First-principles data

At the r2SCAN meta-GGA level, Y4PdAl in F-43m shows a theoretical band gap of 0.00 eV.